[GGA-PBE] PtEuGe3 in I4mm, no. 107: ΔH_f = -0.67 eV per atom
[r²SCAN+D4] Sb2TeSe2 in R3m, no. 160: mass density = 6.01 g/cm³, decomposition energy ΔE_d (compound minus competing phases) = 10 meV/atom
[GGA-PBE] Na2OHI in C2/m, no. 12: atomic volume = 26.9 A^3/atom
[r²SCAN+U+rVV10] Mn6NiCl14 in P-3, no. 147: maximum local magnetic moment = 4.47 μB, saturation magnetisation μ_0M_s = 0.71 T, FM stabilisation energy against the most favourable competing order = -21 meV per magnetic atom